Calculated properties

HfBeSi (P6₃/mmc), r2SCAN-relaxed structure by DFT-HSE06 -> specific Sharvin conductance, (0001) plane 0.176 ×10¹⁵ S/m², specific Sharvin conductance, (101̄0) plane 0.172 ×10¹⁵ S/m², specific Sharvin conductance, (112̄0) plane 0.169 ×10¹⁵ S/m², specific Sharvin conductance, (101̄1) plane 0.173 ×10¹⁵ S/m²
unsupported w-GaN(101̄0) film (P6_3mc, 6 cation layers), 2×1 supercell, 1 NH₃ adsorbed on each surface per 33 Å² cell by r²SCAN+rVV10 (remark: not checked against measurements; sensitive to the arrangement of H) -> vacuum-level difference ΔE_vac between the two sides (absolute value) 0.00 eV, change in ionization potential relative to the bare film (from the bulk VBM, averaged over both surfaces) -0.65 eV
β-Si₃N₄(0001) (Cl: 6.0 nm⁻², NH: 6.0 nm⁻²), etch step (*N)2(*NH)SiCl + HF(g) → (*N)2(*NH)SiF + HCl(g) (HF replacing Cl), computational cell spanning 1.50 nm² in the surface plane by r²SCAN+rVV10 (remark: this method missed its lab check on barriers) -> barrier height ΔE‡ above the adsorbed pre-reaction complex 1.63 eV, transition state energy ETS referenced to the free reactants 1.43 eV, reverse activation barrier with respect to the adsorbed final state 2.28 eV
clean α-Al₂O₃(0001) slab, surface O atom (bonded to 3 Al, and to Sn of the adsorbate; 0.1 Å below the adsorbate-free surface's top heavy atom; one of 3 alike) beside reacted SnCl4 (split into Cl3Sn (on Al and O) and Cl (on Al)), adsorbed at an areal density of 0.73/nm² by r²SCAN on r²SCAN+rVV10 geometries (remark: other products may be lower) -> O Bader charge (ground state) -1.55 e, Bader atomic charge q(O) in the core-hole final state, hole charge counted -0.93 e
Au₂Be (I4/mmm) by LAK (remark: not checked against measurements) -> product of bulk resistivity and electron mean free path for current along a, with constant mean free path 8.71 ×10⁻¹⁶ Ω m², (ρ₀λ)_c, constant mean free path 8.81 ×10⁻¹⁶ Ω m², directionally averaged resistivity–mean free path product, constant-λ approximation 8.75 ×10⁻¹⁶ Ω m²
gaseous ZnMe(nPr)⁺, doublet, cation of: methyl(propyl)zinc by ωB97X-D3(BJ) -> shortest center-to-ligand Zn-C distance 1.956 angstrom, maximum centre-to-ligand Zn–C distance 2.151 angstrom, C–Zn–C interatomic angle 178 deg
m-HfO₂(010) between two Mo(110) contacts (5.6 extra O/nm²), O atom (bonded to 1 Mo at 2.02 Å and 2 Hf at 2.04 to 2.05 Å; 1.9 Å into the monoclinic HfO2(010) from the electrode's outer plane) in a stack by PBEsol ΔSCF on r²SCAN geometries (remark: atoms' shifts narrowly missed their lab check; one small model of the interface; the shift's zero is unsure by a few tenths of an eV) -> O 1s binding energy shift relative to the average in monoclinic HfO₂(010) at 3 to 5.5 Å from the metal -0.51 eV, oxygen 1s chemical shift excluding final-state screening, referred to the average photoemission line in monoclinic-phase HfO₂(010) between 3 and 5.5 Å from the metal -0.05 eV, final-state contribution to the O 1s core-level shift relative to the mean line 3 to 5.5 Å from the metal in monoclinic HfO₂(010) -0.46 eV
the aqueous equilibrium [TaO(OH)4(H2O)]⁻ + C2H4O2 ⇌ [Ta(C2H3O2)(OH)5]⁻ + H2O, ligand, in any protonation state: acetate by ωB97M-V/SMD//B3LYP-D4 with 12 explicit outer waters plus a DLPNO-CCSD(T) correction found without them (remark: not checked against measurements, and ωB97M-V/SMD's mean absolute error on binding constants is 1.8 log units) -> log10(Keq) at T = 25 °C 2.2
amorphous phase of InGaZnO₄ (3 K/ps quench), O atom (neighbours Ga at 1.84 Å (which has 4 O), Zn at 1.99 Å (4 O), Zn at 2.05 Å (4 O), Zn at 2.10 Å (4 O)), defect-free, melt-quenched sample 3 by LAK ΔSCF on r²SCAN geometries (remark: not checked against measurements; a learned potential made the glass) -> O 1s core-level binding energy shift relative to the O average in the defect-free film 0.32 eV
single adsorbed aluminum atom on a pseudomorphic aluminum double layer supported on Ru(0001) by transition-state theory on r²SCAN+rVV10 (remark: not checked against measurements; the adatom is metastable, as it's lower once it enters or rearranges the surface; the added element's arrangement is assumed; only a scale, as the barrier is under 3 kT) -> single-path hopping rate in the most favorable direction at 250 °C 4.3e+11 s⁻¹, single-path hopping rate in the most favorable direction at 400 °C 6.9e+11 s⁻¹
intermediate in the aqueous cleavage of the Si-O bond of Si(CH3)(OH)2-OSiH3 (a cluster model of a low-k organosilicate) by F⁻ with NH4⁺, 3 further explicit waters, etchant at 1 mol/L, its parts already together, associative path; at this point: adduct by B3LYP-D4/C-PCM -> d(Si–O) for the bond to the leaving group 1.783 angstrom, new Si–F bond length 1.805 angstrom, ∠(new ligand–central atom–leaving group) 175 deg
N dangling bond (backed by two Si) with S in place of the N near the interface of Si4O5N2 on Si(001), in the amorphous Si₄O₅N₂, 3.7 Å away from interface 2 by DFT-r2SCAN (remark: one site in one model; not checked against measurements) -> passivation reaction energy (negative if exothermic) exchanging atoms with orthorhombic S8 and N2 molecules (Fermi level at mid-gap of Si) -1.10 eV
Si(001)-2×1 with all other surface sites capped by H, band of the bend of GeH bonded to two Si (mixed with the bend of H bonded to Ge and Si; the higher in wavenumber of 2 such; one mode per cell) at the reacting site after the step Cl* + H* → HCl(g) (with both atoms from the first of two neighbouring top atoms that aren't dimerised (SiH-Cl and GeH-H); each site atom also has an outer H), cell covering 2.4 square nanometres by rev-vdW-DF2 (remark: the product may have lower forms) -> harmonic frequency 544 cm^-1
outward oxygen transport at the (110)-oriented copper surface, oxygen at 1.8 atoms/nm², resurfacing from the most favorable site at most 2.15 Å deep to the most favorable surface site by rev-vdW-DF2 + harmonic transition-state theory -> decadic logarithm of the 200 °C rate coefficient in s⁻¹ 8.8, decadic logarithm of the 300 °C rate coefficient in s⁻¹ 9.5, decadic logarithm of the 400 °C rate coefficient in s⁻¹ 10.0
V_O at the 180° domain wall parallel to (010) in the polar orthorhombic Pca2₁ phase of HfO₂, with the tetragonal pattern kept and the polar layers in register, at -1% biaxial strain across the polar axis, charge +2, defect at (0.25, 0.25, 0.25) of the non-polar parent's cell, 4-fold O site, one defect per 53 Å² of wall, wall moving with oxygen staying in its cation tetrahedron by r²SCAN+rVV10 (remark: not checked against measurements) -> barrier to domain-wall motion in the defect-free reference, same wall area 0.213 eV
gas-phase dissociative ionization e⁻ + Mo(EtCp)2H → Mo(EtCp)H + EtCp⁺ + 2 e⁻ by PBE0-D3(BJ)//ωB97X-D3(BJ) (remark: not checked against measurements; a ground state's spin is unsure) -> thermochemical onset at 0 K 12.73 eV